| crystal | symmetry | case | functional | remark | result |
|---|---|---|---|---|---|
| monoclinic HfZrO4 | Pc | hafnium–oxygen divacancy (Vac_Hf–Vac_O), polar orthorhombic phase, Hf and Zr in alternate (001) planes, charge -1, spin 1/2, on the O site with 2 Hf and 1 Zr at a mean 2.11 Å, about C1 symmetry, nucleus: Hf with 8 O at 2.05 to 2.70 Å, 2.7 Å from the atom with the most spin | HSE | this charge is never the stable one | site spin magnetisation (Voronoi-cell integration) -0.008 electrons; spin-up minus spin-down p occupation in the atom's PAW sphere -0.001 electrons; atomic d spin population ρd (PAW sphere) -0.007 electrons |
| zinc blende GaP | - | gallium–phosphorus divacancy (Vac_Ga–Vac_P), charge -1, spin 1/2, about Cs symmetry, nucleus: Ga with 3 P at 2.33 to 2.34 Å, with the most spin, mean of 2 alike | HSE | this charge is never the stable one | site spin magnetisation (Voronoi-cell integration) 0.250 electrons; net s-electron spin within the atom's projector augmented-wave sphere 0.018 electrons; spin-up minus spin-down p occupation in the atom's PAW sphere 0.109 electrons; atomic d spin population ρd (PAW sphere) 0.002 electrons |
| 4H-SiC | P63mc | W on Si's site, 4H polytype, charge +1, spin 1/2, on the quasi-cubic site of Si, about Cs symmetry, nucleus: Si with 4 C at 1.87 to 1.90 Å, 3.14 Å from the atom with the most spin, mean of 2 alike | r2SCAN on HSE06 geometries | - | site spin magnetisation (Voronoi-cell integration) 0.009 electrons |
| diamond cubic Si | Fd-3m | interstitial Zr, charge 0, spin 1, about C3v symmetry, nucleus: Si with 4 Si at 2.35 to 2.36 Å, 5.96 Å from the atom with the most spin, mean of 6 alike | r2SCAN on HSE06 geometries | the ground state is unsure; not fully relaxed | site spin magnetisation (Voronoi-cell integration) 0.008 electrons |
| monoclinic HfO2 | P2_1/c | ruthenium interstitial, charge -1, spin 1/2, about C1 symmetry, nucleus: Ru with 4 O at 2.04 to 2.28 Å and 5 Hf at 2.59 to 2.76 Å, part of the defect and with the most spin | r2SCAN on HSE06 geometries | this charge is never the stable one | site spin magnetisation (Voronoi-cell integration) 0.832 electrons |
| alpha-quartz SiO2 | - | boron–copper defect pair (B_Si–Cu_i), charge +1, spin 1/2, about C1 symmetry, nucleus: Si with 4 O at 1.58 to 1.65 Å, 2.78 Å from the atom with the most spin | HSE | - | site spin magnetisation (Voronoi-cell integration) 0.001 electrons |
| β-Si3N4 | - | interstitial nitrogen, charge +2, spin 1/2, about Cs symmetry, nucleus: Si with 4 N at 1.67 to 1.74 Å, 1.74 Å from the atom with the most spin | PBEsol on HSE06 geometries | - | site spin magnetisation (Voronoi-cell integration) 0.002 electrons |
| alpha-Al2O3 | R-3c | carbon–nitrogen defect pair (C_Al–N_O), charge -1, spin 1/2, about C1 symmetry, nucleus: Al with 6 O at 1.75 to 2.13 Å, 3.12 Å from the atom with the most spin | r2SCAN on HSE06 geometries | this charge is never the stable one | site spin magnetisation (Voronoi-cell integration) 0.008 electrons |
| α-quartz GeO2 | - | boron at the germanium position, charge 0, spin 1/2, about C1 symmetry, nucleus: Ge with 4 O at 1.73 to 1.78 Å, 1.78 Å from the atom with the most spin | r2SCAN on HSE06 geometries | - | site spin magnetisation (Voronoi-cell integration) -0.009 electrons |
| zinc-blende GaAs | F-43m | vacancy of As next to a vacancy of Ga, charge +1, spin 1/2, about Cs symmetry, nucleus: As with 3 Ga at 2.45 Å, with the most spin | DD-PBE0 on HSE06 geometries | sensitive to the k-mesh | site spin magnetisation (Voronoi-cell integration) 0.374 electrons |
| monoclinic InGaZnO4 | P2/m | tungsten–vacancy defect pair (W_In–Vac_Ga), Ga and Zn ordered in rows, charge +1, spin 1/2, on the In site with 6 O at a mean 2.19 Å, about C1 symmetry, nucleus: W with 7 O at 1.79 to 2.41 Å, part of the defect, 4.52 Å from the atom with the most spin | PBEsol on HSE06 geometries | not fully relaxed | site spin magnetisation (Voronoi-cell integration) 0.000 electrons |
| zircon-type HfSiO4 | - | nitrogen at the oxygen position, charge +2, spin 1/2, about C1 symmetry, nucleus: Hf with 7 O at 2.01 to 2.46 Å and 1 N at 2.19 Å, 2.19 Å from the atom with the most spin | DD-PBE0 on HSE06 geometries | a lower, rearranged state exists | site spin magnetisation (Voronoi-cell integration) -0.007 electrons |
| hexagonal La2O3 | - | vacancy–hydrogen defect pair (Vac_O–H_i), charge -2, spin 3/2, on the O site with 4 La at a mean 2.39 Å, about C3v symmetry, nucleus: O with 4 La at 2.31 to 2.46 Å, 2.41 Å from the atom with the most spin, mean of 3 alike | r2SCAN on HSE06 geometries | the ground state is unsure | site spin magnetisation (Voronoi-cell integration) 0.133 electrons |
| h-BN | P63/mmc | vacancy of B, at the measured lattice, charge -2, spin 1/2, about Cs symmetry, nucleus: N with 2 B at 1.39 to 1.40 Å, with the most spin, mean of 2 alike | r2SCAN on HSE06 geometries | - | site spin magnetisation (Voronoi-cell integration) 0.442 electrons |
| zinc blende SiGe | - | phosphorus–vacancy defect pair (P_Ge–Vac_Si), an ordered alloy, charge -2, spin 1/2, about Cs symmetry, nucleus: P with 3 Si at 2.30 Å, part of the defect, 3.66 Å from the atom with the most spin | PBEsol on HSE06 geometries | - | site spin magnetisation (Voronoi-cell integration) 0.006 electrons |
| cubic C | Fd-3m | substitutional fluorine impurity, charge +2, spin 1/2, about C3v symmetry, nucleus: C with 3 C at 1.47 to 1.48 Å, with the most spin, mean of 3 alike | r2SCAN on HSE06 geometries | - | site spin magnetisation (Voronoi-cell integration) 0.293 electrons |
| zincite (ZnO) | - | nickel at the zinc position, charge +1, spin 3/2, about C3v symmetry, nucleus: Ni with 4 O at 1.86 to 1.87 Å, part of the defect and with the most spin | r2SCAN on HSE06 geometries | - | site spin magnetisation (Voronoi-cell integration) 1.977 electrons |
| bixbyite In2O3 | Ia-3 | nitrogen–fluorine defect pair (N_O–F_i), charge -1, spin 1/2, about C1 symmetry, nucleus: In with 5 O at 2.14 to 2.29 Å and 1 N at 2.18 Å, 2.18 Å from the atom with the most spin | r2SCAN on HSE06 geometries | a lower, rearranged state exists | site spin magnetisation (Voronoi-cell integration) -0.006 electrons |
| monoclinic ZrO2 | P2_1/c | interstitial oxygen, charge +1, spin 1/2, about C1 symmetry, nucleus: Zr with 8 O at 2.10 to 2.30 Å, 2.19 Å from the atom with the most spin | DD-PBE0 on HSE06 geometries | this charge is never the stable one | site spin magnetisation (Voronoi-cell integration) -0.013 electrons |
| cassiterite (SnO2) | - | nitrogen at the oxygen position, charge +1, spin 1, about Cs symmetry, nucleus: Sn with 5 O at 1.97 to 2.07 Å and 1 N at 2.14 Å, 2.14 Å from the atom with the most spin | PBEsol on HSE06 geometries | this charge is never the stable one | site spin magnetisation (Voronoi-cell integration) -0.008 electrons |